rVV10 gives MgSnGe₄O₆ (Pmm2) (remark: doubtful: the cell and its end members may not have kept one structure) an E_mix (ref. MgSn₅O₆ and MgGe₅O₆, both Pmm2) of 0.907 meV per atom.